Simulation summary

VASP (PBEsol with hybrid band edges) gives 4H-SiC, doped with 10^18.85 cm⁻³ Al, grown at 1550 °C with anion share 1 and 10^−1 bar of hydrogen (remark: hydrogen from H2 or its compound with the anion, whichever gives it the lower chemical potential) a log₁₀ of the valence-band hole concentration in cm⁻³ of 16.51, a compensating charge density (log10 of the value in cm⁻³) of 15.17 and a μ − μ_sat of -0.320 eV.